We ran r²SCAN on LaScInN₃ (#107) and found that its me* is 0.21 m₀.
When Hf2Ni (I4/mcm) is calculated with GGA-PBEsol, the bulk resistivity at room temperature is 115.2 micro-ohm cm.
We ran B3PW91 on ZnSe (at 0.5 GPa) and found that its theoretical band gap Eg is 2.59 eV. In the lab, ZnSe (F-43m) at ambient pressure shows a band gap of 2.71 eV (298 K).
When TiN (+2.4% uniaxial strain along [111]) is calculated with optB88-vdW, the electronic density of states near the Fermi level (within about 0.2 eV) is 0.442 states/eV per atom, the mean carrier speed at the Fermi energy is 6.696 10⁵ m/s, the Drude plasma energy ħω_p averaged over directions is 7.462 eV, the intraband plasma frequency ωp (E ∥ ab) is 7.559 eV, the unscreened plasma frequency along c is 7.265 eV and the orientationally averaged ρλ figure of merit is 6.122 10⁻¹⁶ Ω m². In experiments on unstrained TiN (Fm-3m), the plasma energy is 7 eV.